First-principles data

Calculations on the ScRe2–Si (111) interface with r²SCAN with HSE06 band edges (remark: this method failed its lab check) yield a φBn of 0.30 eV and a φBp of 0.82 eV.